Computed values

r²SCAN run on bcc Co finished: net moment = 1.90 μB per atom [measured: saturation moment per atom 1.41 μB (bcc)]
PBEsol run on CoNi₂Fe₃ (P3m1, No. 156) finished: net moment = 1.77 μB per atom
PBE run on Ni₃TeO₆ (R3, No. 146), moments aligned ferromagnetically finished: net moment = 0.60 μB per atom
RPBE run on Fe₅Co₄Pd (P4/m, No. 83), -2.4% [110] uniaxial strain finished: net moment = 2.05 μB per atom
PBEsol run on CrH₂ (Fm3̄m, No. 225) (remark: not the ground state; doubtful) finished: net moment = 0.00 μB per atom
r²SCAN run on Y₂MnIrPb₂ (P4̄m2, No. 115), keeping the Y₂MnCoPb₂ lattice finished: net moment = 0.69 μB per atom
PBEsol run on Ba₂FeNbO₆ (P4/mmm, No. 123), (001)-plane biaxial strain: -0.75% finished: net moment = 0.38 μB per atom
PBEsol run on Pb₂Mn₂PAs (P4mm, No. 99), keeping the Na₂Mn₂PAs lattice finished: net moment = 0.00 μB per atom